{"formula": "Hf2Zr2O", "sg": "#164", "xc": "r²SCAN", "bulk modulus [GPa]": 133}
{"formula": "Mn4Fe2Ga3", "sg": "#12", "xc": "r²SCAN", "bulk modulus [GPa]": 117}